First-principles data

[BLYP] Sr2NF in R-3m: formation energy per atom = -2.24 eV per atom
[PET-OMAD-S+D3(BJ) (machine-learned potential)] MgZn₂S₂Se in I4̄m2: formation energy per atom = -0.98 eV per atom
[HISS] BaCu₂As₂ (barium copper arsenide) in P4/nmm, constrained to the BaCu₂Sb₂ lattice: density of states within about 0.2 eV of the Fermi energy = 0.355 states/eV per atom
[r2SCAN] zinc-blende BP in F-43m, +3% shear strain between [110] and [001]: lowest zone-centre optic mode frequency (negative when imaginary) = 800.3 cm⁻¹